{"compound": "(101)-oriented intermetallic Sc3PdAg2 surface", "space_group": "P4/mmm, #123", "system": "9.5 Å film", "method": "HSE06 hybrid DFT", "DOS near E_F (about ±0.2 eV) [states/eV per atom]": 0.605}
{"compound": "(10-10)-oriented intermetallic Pd4Cu3Ga2 surface", "space_group": "P-3m1, #164", "system": "7.2 Å film", "method": "HSE06 hybrid DFT", "DOS near E_F (about ±0.2 eV) [states/eV per atom]": 0.256}
{"compound": "(010)-oriented intermetallic ZrTi4Ir surface", "space_group": "C2/m, #12", "system": "4.5 Å film", "method": "HSE12", "DOS near E_F (about ±0.2 eV) [states/eV per atom]": 0.552}
{"compound": "intermetallic CrIr5", "space_group": "Amm2, #38", "method": "r2SCAN meta-GGA", "DOS near E_F (about ±0.2 eV) [states/eV per atom]": 0.859, "VRH shear modulus G [GPa]": 170.4, "aggregate Young's modulus Y (VRH) [GPa]": 442.2, "VRH Poisson's ratio": 0.298, "v_L (polycrystal) [km s⁻¹]": 5.390, "polycrystalline transverse sound velocity [km s⁻¹]": 2.893}
{"compound": "(110)-oriented LuPo surface", "space_group": "Fm-3m, #225", "system": "6.5 Å film", "method": "r2SCAN meta-GGA", "remark": "doubtful", "DOS near E_F (about ±0.2 eV) [states/eV per atom]": 0.823}
{"compound": "(010)-oriented intermetallic HfPd8Al2 surface", "space_group": "Immm, #71", "system": "10.3 Å film", "method": "r2SCAN meta-GGA", "DOS near E_F (about ±0.2 eV) [states/eV per atom]": 0.302}
{"compound": "(10-10)-oriented CaSbF6 surface", "space_group": "R-3, #148", "system": "8.7 Å film", "method": "DFT (PBEsol)", "remark": "doubtful: the cells may differ in a second way, such as a distortion that only some of them made, so their differences needn't come from the stated change", "DOS near E_F (about ±0.2 eV) [states/eV per atom]": 0.138}
{"compound": "WSnS4", "space_group": "C2/m", "system": "sheet, 1 layer", "method": "DFT-LDA", "DOS near E_F (about ±0.2 eV) [states/eV per atom]": 0.371}
{"compound": "intermetallic PtCu4", "space_group": "I4/mmm, #139", "method": "HSE12s", "DOS near E_F (about ±0.2 eV) [states/eV per atom]": 0.232}
{"compound": "Zr2AuB2 (zirconium gold boride)", "space_group": "Cmmm, #65", "system": "(110) surface plane, 9.1 Å film", "method": "r2SCAN+SOC", "DOS near E_F (about ±0.2 eV) [states/eV per atom]": 0.562}
{"compound": "intermetallic TiTaMoAl", "space_group": "P4mm, #99", "method": "HSE06 hybrid DFT", "DOS near E_F (about ±0.2 eV) [states/eV per atom]": 0.340, "mean Fermi velocity ⟨v_F⟩ [10⁵ m/s]": 3.703}
{"compound": "Ta2WC3 (tantalum tungsten carbide)", "space_group": "I4/mmm, #139", "system": "(001) surface plane, 6.6 Å film", "method": "r2SCAN meta-GGA", "DOS near E_F (about ±0.2 eV) [states/eV per atom]": 0.406}